Calculated properties

When the reaction TiCp(NH)Cl3* → TiCpCl3* + NH* on N/Ti-terminated TiN(100) is calculated with rev-vdW-DF2, the Ti-N distance in the transition state (breaking bond) is 3.92 Å, the magnitude of the transition state's imaginary frequency (rigid slab) is 37 cm-1, the net Bader charge on the adsorbate in the transition state is -1.53 e and the zero-point correction to the forward barrier is -0.07 eV.
We ran r²SCAN+rVV10 on Ce-doped tetragonal HfO2 (P42/nmc) with 6.25% of the cation sites substituted (coherent with the (111) plane of the polar phase at -2% biaxial strain, in its own most stable orientation, one SQS supercell (Hf30Ce2O64)) (remark: the tetragonal cell is distorted, and is tetragonal only on average) and found that its effective coordination number of Ce is 7.0, its mean bond length of Ce is 2.285 Å, its effective coordination number of Hf is 6.3, its mean bond length of Hf is 2.122 Å, its effective coordination number of O is 3.2 and its mean bond length of O is 2.132 Å.
When the gas-phase dissociation RuO2 → RuO + O is calculated with CCSD(T)//ωB97X-D3(BJ) (remark: not checked against measurements; some of this molecule's thresholds have a large triples correction), the bond dissociation energy at 0 K is 5.53 eV.
When an In atom (bonded to 5 O at 2.09 to 2.22 Å) in amorphous In-Zn oxide (In:Zn = 1:2) (defect-free, quenched sample 1) is calculated with LAK on r²SCAN geometries (remark: such values missed their lab check, which had only other elements; a learned potential made the glass; the sign means little, as η is near 1), the quadrupole coupling C_Q of ¹¹⁵In is 256 MHz.
We ran optB88-vdW//rev-vdW-DF2 on H2O* → OH* + H* on Ir(111) precovered with 9.7 O/nm² (1.03 nm² surface supercell) (remark: the same calculation in rev-vdW-DF2 missed its lab check on clean surfaces' barriers; the layer rearranges into a higher form than its reference, and a lower one may exist; the search may have missed a lower arrangement of the layer) and found that its activation barrier from the adsorbed reactant is 1.30 eV, its reverse activation barrier from the separately adsorbed products is 0.29 eV, its energy of the transition state relative to the gas-phase reactant is 0.98 eV and its energy of the transition state less that on the clean surface, both relative to the gas is 0.69 eV.
When wurtzite AlN alloyed with Sr and Zr at 8.33% and 8.33% of the cation sites, respectively (σ = 0, single SQS configuration, Al40Sr4Zr4N48) is calculated with hybrid DFT (HSE06), the longitudinal sound speed along c at open circuit is 9.15 km/s.
When Al2C3Ti5 MAX phase (structure optimized with r2SCAN) is calculated with LAK, the mean Fermi velocity is 4.81 ×10⁵ m/s.
When a Se_{C} center in carbon (No. 227) (charge state +2, free-carrier scattering neglected) is calculated with r²SCAN + T-matrix and Boltzmann transport (remark: this method missed its lab check on dopants that give free carriers), the lattice thermal conductivity at 300 K (1e17 defects/cm³) is 2320 W/(m K), the lattice thermal conductivity at 300 K (1e18 defects/cm³) is 2150 W/(m K), the lattice thermal conductivity at 300 K (1e19 defects/cm³) is 1510 W/(m K) and the lattice thermal conductivity at 300 K (1e20 defects/cm³) is 575 W/(m K).
We ran r²SCAN on HSE06 geometries on Ga on Al's site in alpha-Al2O3 (R-3c) (charge +1, spin 1/2, about C1 symmetry, nucleus: Ga with 5 O at 1.83 to 2.04 Å, part of the defect, 2.4 Å from the atom with the most spin) (remark: the isotropic part lacks core polarization; in a test radical the isotropic part was over 25% off the all-electron value) and found that its isotropic ⁶⁹Ga hyperfine coupling a is -50.4 MHz and its axial ⁶⁹Ga hyperfine coupling b (A∥ = a + 2b) is 1.29 MHz.
We ran HSE06 ΔSCF on r²SCAN+rVV10 geometries on an N atom (bonded to N and C, and to Si of the surface) of intact adsorbed benzotriazole on surface of dried amorphous SiO2, with exposed Si atoms under strain and 1.4 free OH per square nanometre (θ = 0.69 nm⁻²) (remark: not checked against measurements; one small patch, and a learned potential made the glass; the surface is metastable, as it has a lower form) and found that its core-level N 1s binding-energy shift (relative to N bonded to N and C in gaseous benzotriazole) is 2.42 eV.
We ran transition-state theory on rev-vdW-DF2//r²SCAN+rVV10 on the reaction SbH3(g) → SbH2* + H* (dissociative adsorption) at the two atoms of one dimer (bare Ge and bare Ge) on clean (001) surface of silicon with 2×1 periodicity (surface cell area 2.36 nm²) (remark: r2SCAN+rVV10 missed its lab check on barriers; a barrierless path may exist) and found that its log10 of the rate of crossing the barrier in s⁻¹ (from the gas at 1 Torr, per free site, 400 °C) is 2.7, its log10 of the rate of crossing the barrier in s⁻¹ (from the gas at 1 Torr, per free site, 600 °C) is 2.6, its log10 of the rate of crossing the barrier in s⁻¹ (from the gas at 1 Torr, per free site, 800 °C) is 2.7, its log10 of the rate of crossing the barrier in s⁻¹ (from the gas at 1 Torr, per free site, 1000 °C) is 2.7, its log10 of the rate constant of crossing the barrier in s⁻¹ (from the adsorbed state, 400 °C) is 7.9 and its log10 of the rate constant of crossing the barrier in s⁻¹ (from the adsorbed state, 600 °C) is 8.9.
We ran PBEsol ΔSCF on r²SCAN geometries on an added O atom (bonded to 1 Al at 1.83 Å and 4 Ti at 2.03 to 2.06 Å; 4.1 Å into the electrode from the electrode's outer plane) at interstitial O (4.1 Å into the electrode from the electrode's outer plane) in a stack of monoclinic HfO2(001) between Ti3AlC(001) electrodes (remark: atoms' shifts narrowly missed their lab check; one small model of the interface; the stack's own moments are left out) and found that its core-level O 1s binding energy (from the Fermi level, calibrated to one measured line) is 531.82 eV.
We ran ωB97M-V/SMD//B3LYP-D4 on the oxidation of the Ge–H bond in the Ge cluster model GeH(GeH3)2-H by H2O2 in aqueous solution (one-step oxidation pathway at c_etchant = 1 M, model with 2 additional explicit H₂O) (remark: this method missed its lab check; probably too high, as this functional overestimates saddles with a long O-O bond) and found that its Gibbs energy of the transition state relative to the separated reactants (Ge-O forms, H-O forms, Ge-H breaks, O-O breaks and 3 H transfers, 25 °C) is 159.4 kJ/mol.
We ran transition-state theory on rev-vdW-DF2//r²SCAN+rVV10 on the reaction C5H9O2* + H2 → tBuCOOH + H* at a full inhibitor layer of pivalic acid (bound by tBuCOOH + NH2* → C5H9O2* + NH3; 3.4 per nm²) on NH2/NH-terminated amorphous Si3N4 (4.3 NH2/nm², 4.3 NH/nm²) (supercell area 1.16 nm², p_gas = 10 Pa) (remark: r2SCAN+rVV10 missed its lab check on layers' densities and losses; its edge-sharing tetrahedra may be unusually reactive; one patch of a glass that a learned potential made; the slab has a lower form) and found that its Arrhenius activation energy of desorption of the gaseous product (250 °C) is 0.83 eV and its log10 of the rate constant of desorption of the gaseous product in s⁻¹ (250 °C) is 9.2.
When the dissociation of Al(CH3CH(CH2)CH3)(CH3O)* into Al(CH3O)* and CH3CH(CH2)CH3* on Al-terminated Al3Ta(110) is calculated with harmonic transition-state theory on RPBE//rev-vdW-DF2 (remark: no saddle, and the path may rise further), the log10 of the forward rate constant in s⁻¹ (200 °C) is 2.6, the log10 of the forward rate constant in s⁻¹ (300 °C) is 4.5, the log10 of the forward rate constant in s⁻¹ (400 °C) is 5.8 and the log10 of the backward rate constant in s⁻¹ (300 °C, per site at unit coverages) is 12.1.
When the reactant complex of the gas-phase oxygen transfer Ir(acac)(CO) + N2O → IrO(acac)(CO) + N2 (singlet; acac: acetylacetonate) is calculated with PW6B95-D3(BJ)//ωB97X-D3(BJ) (remark: not checked against measurements; strong spin-orbit coupling is left out), the enthalpy at 298 K relative to the separated reactants is -89.8 kJ/mol.